Computed values

Ca₃Mg₂Ag (C2/m, #12) by HSE12 → D(E) averaged from about 0.4 eV below to about 0.4 eV above EF 0.607 states/eV per atom
Ba₄CuZn(101) slab (P4/mmm, #123), slab thickness = 11.5 Å by mBEEF (remark: doubtful: it includes the strain energy of another functional's geometry) → specific surface energy 0.42 J/m2
Ti2IrRhCo2Al2 (P-4m2), Cu substituting for Co (site 1 of 2), 1 in 8 by DFT-PBEsol → cell length a 4.207 Å, cell parameter along the c axis 5.947 Å, mean distance between the dopant and its 8 nearest neighbours 2.587 Å, relative change in volume per atom 0.568 %
LaHfCo₁₀ (Pmmm, #47), neutral point defect Laᵢ, pure-element reservoirs, 24-atom supercell by r2SCAN+rVV10 (remark: doubtful: it includes the strain energy of another functional's geometry) → E_form 4.09 eV